Computed values

Al6BAs7 (R3m); PET-OMat-S (machine-learned potential); formation enthalpy -0.32 eV/atom
ordered Mg2NBr0.5I0.5 (R-3m); GGA-PBEsol; C13 23.34 GPa; C33 137.2 GPa; C44 27.28 GPa; polycrystalline Poisson's ratio ν (Hill average) 0.239; longitudinal wave speed cL in a polycrystal 5.745 km s⁻¹; S-wave velocity of the polycrystalline material 3.366 km s⁻¹
Y3NiCu2Al3 (P-62m); MACE-MPA-0 (machine-learned potential); C44 59.38 GPa; polycrystalline Poisson's ratio ν (Hill average) 0.272; longitudinal wave speed cL in a polycrystal 5.081 km s⁻¹; S-wave velocity of the polycrystalline material 2.842 km s⁻¹; Debye temperature from elastic wave velocities 352.0 K
NbPt2Ge3 (Pm); GGA-PBEsol; electronic DOS in a window of about ±0.2 eV centered on the Fermi energy 0.408 states/eV per atom; Voigt–Reuss–Hill shear modulus 56.91 GPa; E_VRH 151.6 GPa; unscreened plasma energy averaged over polarisation directions 3.327 eV; product of resistivity and electron mean free path, averaged over directions 20.35 10⁻¹⁶ Ω m²; polycrystalline Poisson's ratio ν (Hill average) 0.332
ordered AuBr0.5I0.5 (P-42_1m), +1% uniaxial strain along [110], other dimensions held; PET-MAD-S 1.6+D3(BJ) (machine-learned potential); elastic strain energy 0.261 meV atom⁻¹; σ_uniaxial (tensile > 0) 0.263 GPa
CsHBrI (Pm); r²SCAN; electron effective mass 0.38 mₑ
ZnBiBr (Cmcm); r2SCAN+D3(BJ); lowest optical phonon frequency at Γ (imaginary shown as negative) 15.23 cm^-1
Sr3Ca3Co2CuAl3 (Cm); SevenNet-0 (machine-learned potential); S-wave velocity of the polycrystalline material 1.596 km s⁻¹; Debye temperature from elastic wave velocities 171.7 K
RbCrSe2 (R3m); GGA-PBEsol; cell volume per atom 23.9 Å³/atom
HfZn3 (Pm-3m); SCAN; formation enthalpy -0.23 eV/atom
BaHSBr (P6_3mc); DD-r2SCANH; computed band gap Eg 6.33 eV
Sr2Fe2OS2Br2 (I4/mmm); GGA-PBEsol; net magnetic moment μ 0.84 μ_B/atom